Calculated properties

| Compound | Space group | Theory | Result |
|---|---|---|---|
| intermetallic Fe₂CoPdPt₄ | #99 | r²SCAN with spin–orbit coupling | orbital moments (spins along c, Co) 0.094 μB; orbital moments (spins along c, Pd) 0.025 μB; orbital moments (spins along a, Co) 0.073 μB; orbital moments (spins along a, Pd) -0.004 μB |
| rubidium uranium sulfide (Rb₄U₃S₁₀) | #65 | r²SCAN+rVV10 | magnetic moment 0.06 μB/atom |
| MnAuBr4 | P-1 | r²SCAN+U+rVV10 shifted to the HSE06 gap | calculated onset above band gap 0.07 eV; onset of direct absorption at 10 per μm 1.24 eV; direct absorption at 589 nm 24 per μm; efficiency of an ideal solar cell 0.5 μm thick by direct absorption 30.1 % |
| ScCuAu | I4mm | r2SCAN | field gradient's asymmetry (Au) 0.00; quadrupole coupling size (Au) 237 MHz; highest NQR line (Au) 118 MHz |